Calculations on Ru(EtCp)2 adsorbed on bare rutile SnO2(110) (coverage 0.78 per nm², intact) with rev-vdW-DF2//r2SCAN+rVV10 (remark: not checked against measurements; depends on the slab's thickness) yield an adsorption energy (negative if bound) of -1.43 eV.
With r2SCAN-D4//ωB97X-D3(BJ), we obtain for gaseous TaO(OMe) (name: methoxooxotantalum) (remark: not checked against measurements) a vertical ionization energy of 7.23 eV, an adiabatic ionization energy of 7.11 eV, a vertical electron affinity of 0.84 eV, an adiabatic electron affinity of 1.04 eV and an anion vertical detachment energy of 1.32 eV.
Calculations on thermal ALD of MoSi2 on Si-terminated tetragonal MoSi2(112) using MoF5 and then SiH3CH3 (doses: 10 Pa for 2 s then 100 Pa for 10 s, with 5 s purges) with a mean-field microkinetic model on optB88-vdW//rev-vdW-DF2 (worse than guessing on published processes) (remark: this model missed its lab check; growth from the precursor alone may be false; saturation is unsure, as dense layers rebuild the surface; unlimited, CVD-like growth from an endless supply of gas, off the film's composition; the amount may depend on the film's assumed reach) yield a net Mo growth per cycle (300 °C) of 4.9 atoms/nm² and a net Si growth per cycle (300 °C) of 4.1 atoms/nm².
Calculations on the reaction Si-O + H2O → Si-OH + H-O of one molecule with one Si-O bond in amorphous ZrSiO4 (at one 1.67 Å bond picked as typical, with the attacked Si bonded to 4 O, and the leaving O to 1 Si and 2 Zr at angles of 126° and 129° to the bond) with r2SCAN on r2SCAN+rVV10 geometries (remark: the same calculation in r2SCAN+rVV10 missed its lab check on reaction energies; a learned potential made the glass; other bonds change too; the search is unsure in glasses with a metal; the attacked bond doesn't fully break) yield a reaction energy (from the free gas and the empty glass, negative if favourable) of 0.32 eV.
Calculations on Ru (hcp) bicrystal with a (22-43) symmetric tilt boundary, rotation axis [1-100] with RPBE (remark: not checked against measurements; the work of separation may be too high; may not be converged) yield a work of separation of 4.10 J/m².
Calculations on a near-interface carbon interstitial in SiO2/4H-SiC(1-100) (1.1 Å into the amorphous SiO2 from interface 1, bonded to 1 C + 1 O at charge +2, bonded to 1 O + 2 Si at charge -2) with HSE06 (remark: one site in one model; includes a wider rearrangement of the stack; the defect moves or rebonds away from this site; this method missed its lab check; includes rebonding) yield a mass-weighted displacement ΔQ between the charge states (+2/+1) of 21.1 amu^½ Å.
Calculations on N2_ad → 2 N_ad on Mo(111) with optB88-vdW//rev-vdW-DF2 (remark: the same calculation in rev-vdW-DF2 missed its lab check) yield an activation barrier from the adsorbed reactant of 0.15 eV and an energy of the transition state relative to the gas-phase reactant of -1.11 eV.
With ωB97X-D3(BJ), we obtain for gaseous GaCl2(NH2)⁺ (doublet, cation of: amidodichlorogallium) a Hirshfeld charge on the Ga atom of 0.68 e, a Hirshfeld charge on each Cl atom of -0.06 e, a Hirshfeld charge on the amido ligand of 0.43 e, a Hirshfeld spin population on the Ga atom of 0.04, a Hirshfeld spin population on each Cl atom of 0.01 and a Hirshfeld spin population on the amido ligand of 0.95.
Calculations on a free-standing 1.88 nm thick (110) film of CoSi2 (Fm-3m) (10 atomic layers, 300 K, current along [001]) with RPBE on rescaled r2SCAN geometries (remark: not checked against measurements) yield a ballistic conductance per width (Fermi level shifted by -0.2 eV) of 12.5 G₀/nm, a ballistic conductance per width (Fermi level shifted by -0.1 eV) of 11.3 G₀/nm, a ballistic conductance per width (Fermi level shifted by +0.1 eV) of 11.7 G₀/nm and a ballistic conductance per width (Fermi level shifted by +0.2 eV) of 13.1 G₀/nm.
Calculations on an H atom (of a hydroxyl; nearest O at 1.025 and 1.54 Å; its O has In at 2.08 Å (which has 4 O), In at 2.14 Å (6 O)) at an O vacancy holding two H (charge +2; as one H on metal and a hydroxyl; the missing O was bonded to 3 In and 1 Ga; nearest metals In at 2.1 Å, Ga at 2.1 Å, In at 2.4 Å, In at 2.6 Å and In at 3.3 Å) in amorphous indium-gallium oxide (2:1 In:Ga) with HSE06 on r2SCAN geometries (remark: such values missed their lab check, which had only other elements; a learned potential made the glass) yield a quadrupole coupling C_Q of ²H of 0.142 MHz and a field-gradient asymmetry η of 0.16.
With scalar-relativistic LDA, we obtain for an isolated pair of neutral Ar and I atoms (lowest electronic state found, relative to the separate atoms) (remark: not checked against measurements) an interaction energy (0.6 Å apart) of 989.9 eV, an interaction energy (0.7 Å apart) of 595.1 eV, an interaction energy (0.8 Å apart) of 380.6 eV, an interaction energy (0.9 Å apart) of 255.2 eV, an interaction energy (1 Å apart) of 175.2 eV and an interaction energy (1.1 Å apart) of 121.5 eV.
With rev-vdW-DF2 with HSE06 band edges, we obtain for O_F in alpha-AlF3 (with the pure elements as reservoirs) (remark: not checked against measurements) a formation energy with Fermi level in mid gap of 3.52 eV and a most stable charge with Fermi level in mid gap of -1 e.
With PBE0-D3(BJ)/SMD//B3LYP-D4, we obtain for aqueous Si–N bond cleavage in Si(NH2)3-N(SiH3)2 (Si3N4 cluster model) by H2O with the assistance of HF (3 further explicit waters, etchant at 1 mol/L, associative path) (remark: this method missed its lab check) a Gibbs energy of the third intermediate relative to the separated reactants (adduct, 25 °C) of -63.3 kJ/mol, a Gibbs energy of the fourth transition state relative to the separated reactants (Si-O forms, 25 °C) of 14.8 kJ/mol, a Gibbs energy of the fourth intermediate relative to the separated reactants (adduct, 25 °C) of -6.6 kJ/mol, a Gibbs energy of the fifth transition state relative to the separated reactants (2 H transfers, 25 °C) of -4.6 kJ/mol, a Gibbs energy of the fifth intermediate relative to the separated reactants (adduct, 25 °C) of -70.8 kJ/mol and a Gibbs energy of the sixth transition state relative to the separated reactants (2 H transfers, 25 °C) of 14.2 kJ/mol.
Calculations on Sb_Au in cubic Au (Fm-3m) with PBEsol + defect scattering theory yield a residual resistivity in the dilute limit of 6.51 μΩ cm per at.%.
With r²SCAN, we obtain for slip by 1/2[1-10] on (110) in Si (Fd-3m) (remark: not checked against measurements) a unstable stacking fault energy (relaxed only along the normal) of 2122 mJ/m², a fraction of the slip at the energy's maximum (relaxed only along the normal) of 0.5 and a greatest restoring stress (relaxed only along the normal) of 19.45 GPa.
Calculations on α-PbO2-type TiO2 with 2 In and 1 Mo both substituting for Ti per 8 formula units (lowest arrangement found, stress-free) with LDA (remark: the same calculation in r2SCAN+rVV10 missed its lab check; these methods wrongly put other TiO2 phases below rutile; the α-PbO2-type cell's phonons weren't tested) yield an energy relative to the rutile phase of -79.1 meV per formula unit.